DFT results

At the r2SCAN on r2SCAN+rVV10 geometries level, a surface As atom (bonded to 3 Ga, and to Ru of the adsorbate; 0.1 Å below the adsorbate-free surface's top heavy atom) beside intact adsorbed RuO4 on pristine GaAs (110) facet (adsorption density 0.74 nm⁻²) (remark: partly dissociated, with a bond stretched by over 18%; a bond of the surface opens) shows an initial-state Bader charge of As (no core hole) of -0.49 e and a final-state Bader charge of As, including the core-hole charge of -0.61 e.